First-principles data

We ran r²SCAN+rVV10 on tetragonal Nb₂FePtSn₂ (space group I4̄2d) and found that its heat of formation is -0.38 eV atom⁻¹.
We ran r²SCAN on tetragonal HfTi₅N₆ (space group P4/mmm) and found that its unit-cell edge length a is 3.039 Å and its lattice parameter c is 12.89 Å.